DFT results

formula  space group  functional  remark  formation energy [eV atom⁻¹]
Ti2WGe2  P4/mbm  DFT (PBEsol)  -  -0.55
LiBSe2  I-42d  PBEsol+SOC  doubtful: it includes the strain energy of another functional's geometry  -0.56
Nb5Co4Ru2Pt  #44  SevenNet-0 (machine-learned potential)  -  -0.16
Ag3PSe4  #31  SCAN  doubtful: it includes the strain energy of another functional's geometry  -0.12
KCdBiCl6  #149  DFT (PBEsol)  -  -1.32
ZrRhAs  #216  WC  doubtful: it includes the strain energy of another functional's geometry  -1.03
LaScTi2O6  #146  DFT (PBEsol)  -  -3.20
TaRuRh2  #63  HSE06 hybrid DFT  -  -0.63
Pd2Ge  I4/mmm  SevenNet-0 (machine-learned potential)  doubtful: it relaxed to a cell whose proportions differ from the given one's by over 8%  -0.50
Ba3HfSn2O9  #164  r2SCAN meta-GGA  -  -2.88
Ta2NbW2Mo4  C2/m  MACE-MPA-0 (machine-learned potential)  -  -0.13
LiYI4  #10  r2SCAN meta-GGA  doubtful: it includes the strain energy of another functional's geometry  -1.73
Ca2PdAu  #225  BEEF-vdW  doubtful: it includes the strain energy of another functional's geometry  -0.75
BiIn3Se6  #11  MACE-MPA-0+D3(BJ) (machine-learned potential)  -  -0.50
Mn3WFe2B4  #38  r2SCAN meta-GGA  doubtful: it includes the strain energy of another functional's geometry  -0.33
Sc5HfZn6  #65  PET-OMat-S (machine-learned potential)  -  -0.34
BaCaAl4O8  Pm  WC  doubtful: it includes the strain energy of another functional's geometry  -3.01
Zn2Cd2S3Se  #25  DFT (PBEsol)  -  -0.67
Hf2VS4Te2  #12  rVV10  -  -1.10
SrPtAl2Si  #107  r2SCAN meta-GGA  -  -0.84
IrRhCo10Ni2  Pm  DFT (PBEsol)  -  0.07
Ba2PtAl2  #166  r2SCAN meta-GGA  doubtful: it includes the strain energy of another functional's geometry  -0.64
Ta2Co3Au2  #166  DFT-LDA  doubtful: it includes the strain energy of another functional's geometry  -0.16
FrAsSe3  #4  PET-MAD-S 1.6 (machine-learned potential)  -  -0.59
HfNbMn2  #225  DFT-LDA  doubtful: it includes the strain energy of another functional's geometry  -0.15
Fe13Co2Pt  P4/mmm  WC  doubtful: it includes the strain energy of another functional's geometry  -0.03
RhPt  #129  DFT (PBEsol)  -  -0.02
RaO  #225  DFT (PBEsol)  -  -2.39
Ni3Al2ZnGa  #12  BLYP  doubtful: it includes the strain energy of another functional's geometry  -0.38
BaPb3O4  Pm  rev-vdW-DF2  -  -1.66
La6PAs5  C2/m  HSE06 hybrid DFT  doubtful: it includes the strain energy of another functional's geometry  -1.81
PdNi2B  #63  HSE06 hybrid DFT  doubtful: it relaxed to a cell whose proportions differ from the given one's by over 8%  -0.20